- film of Ru(0001) on LiGaO2(100) (β-NaFeO2 type): r2SCAN+rVV10 with HSE06 band edges electron barrier height 1.82 eV
- Mo on Ga2AsSb(110): r2SCAN with HSE06 band edges (remark: this method failed a lab check: a barrier's change between two contacts on one III–V crystal; this method failed a lab check: a barrier's change between two nitrides or other such compounds on Si or Ge) electron barrier height 0.06 eV, hole barrier height 0.36 eV